PET-OMat-S (machine-learned potential) run on tetragonal Al3P2As (space group I-4m2), +1% biaxial strain parallel to (001) finished: lowest zone-center optical phonon frequency (negative if imaginary) = 104.7 cm⁻¹, average κL at 300 K = 44.28 W/mK, phonon thermal conductivity perpendicular to the c-axis at 300 K = 50.92 W/mK, mean κ_lat of the monoisotopic crystal at T = 300 K = 44.28 W/mK
r2SCAN+D3(BJ) run on YInO3 (space group Pnma), +0.8% biaxial strain in the (010) plane finished: strain energy per atom = 1.303 meV/atom, direction-averaged in-plane stress σip (positive for tension) = 2.026 GPa
HSE06 run on monoclinic Sc2Sr2O2S3 (space group C2/m) finished: theoretical E_gap = 2.99 eV
MACE-MPA-0 (machine-learned potential) run on hexagonal potassium scandium telluride KScTe2 (space group P63/mmc) finished: G_VRH = 17.22 GPa, isotropic Young's modulus in the Voigt–Reuss–Hill (VRH) scheme = 43.06 GPa, elastic stiffness c11 = 54.40 GPa, elastic stiffness c12 = 16.80 GPa, elastic stiffness c13 = 15.90 GPa, elastic stiffness c33 = 52.75 GPa
HISS run on rhombohedral Pb3CdSe3Te (space group R3m) (remark: without LO-TO splitting) finished: highest-frequency Γ mode without LO–TO splitting = 178 cm⁻¹
HISS run on La2Pt2Al (space group Immm) finished: volume per atom = 23.1 A^3/atom
HSE06 run on tetragonal vanadium molybdenum silicide V2MoSi2 (space group P4/mbm) (remark: doubtful: it includes the strain energy of another functional's geometry) finished: formation energy = -0.51 eV per atom
MACE-MPA-0 (machine-learned potential) run on L12 MnPt3 (space group Pm-3m), +2% biaxial strain in the (111) plane, other dimensions held finished: lowest zone-center optical phonon frequency (negative if imaginary) = 99.54 cm⁻¹